DFT results

| Formula | System | Functional | Remark | Zn 1s binding energy shift in the initial-state approximation, relative to the Zn mean in the pristine film [eV] | Zn 1s binding energy shift in the initial-state approximation, relative to the same atom without the defect [eV] |
|---|---|---|---|---|---|
| a-InZnO (In:Zn = 1:5) | Zn atom (bonded to 4 O; 3.43 Å from the defect) (the lower in shift of 2 such) at an O vacancy holding two H (charge 0; as two H on metals; the missing O was bonded to 3 In; nearest metals In at 2.0 Å, In at 2.3 Å, In at 2.8 Å, Zn at 3.5 Å and Zn at 3.6 Å) | r²SCAN | not checked against measurements; a learned potential made the glass; with the core hole its sign may differ | 0.02 | 0.31 |